Calculated properties

CoCu (C2/m)
functional: MEAM (force field)
lowest optical phonon at the zone centre (negative if imaginary): 108.1 cm⁻¹

rhombohedral InGaSe2 (R3m, no. 160), free-standing 2D crystal, layer count 3
functional: PBE+D3
remark: doubtful
ionization potential: 5.16 eV

GeSi3O8 (Immm), Fe substituting for Si (site 2 of 2), 1 in 9
functional: r²SCAN
net spin moment of the cell: 2 μB
largest spin moment on one atom: 1.568 μB

WRuO4, (100)-oriented film, ~10 Å thick ({110} of the parent tetragonal lattice), outermost O replaced by Se
functional: HSE06
remark: doubtful: this k-mesh is coarse for a metal
work function: 4.81 eV

karrooite (MgTi2O5) (Cmcm), (001) surface, 15.2 Å film
functional: PBEsol
ionization potential: 6.27 eV

fcc cobalt metal, (001) slab, 19.0 Å thick film
functional: CHGNet 0.3.0 (machine-learned potential)
surface energy: 1.61 J/m²
experiment: Co (Fm-3m): mean surface energy = 2.282 J/m² (high temperature, near melting point)

orthorhombic Ca2Sn (dicalcium stannide) (Pnma, no. 62), (001) slab, 14.4 Å thick film
functional: PBE+D3(BJ)
calculated band gap: 0.00 eV
experiment: bulk Ca2Sn (Pnma): band gap = 0.9 eV (298 K)

2H-WTe2 (P63/mmc), sheet, 1 layer
functional: SCAN
calculated smallest direct gap: 1.193 eV

rhombohedral Ga5PAs2Sb2 (R3m, no. 160), (11-20) slab, 4.1 Å thick film
functional: HSE03
electron affinity: 3.61 eV

Sn3ZnO4 (I4mm), sheet, 2 layers
functional: PBE0@PBE
remark: doubtful
ionization potential: 5.95 eV

hexagonal MgZnSe2 (P63mc, no. 186)
functional: SevenNet-l3i5 (machine-learned potential)
shear modulus (Hill average): 16.99 GPa
Young's modulus (Hill average): 45.60 GPa
elastic constant C11: 71.29 GPa
elastic constant C12: 38.82 GPa
elastic constant C13: 31.91 GPa
elastic constant C33: 86.37 GPa

hexagonal TaP (tantalum monophosphide) (P-6m2, no. 187), (11-20) slab, 9.9 Å thick film
functional: WC
remark: doubtful
work function: 4.21 eV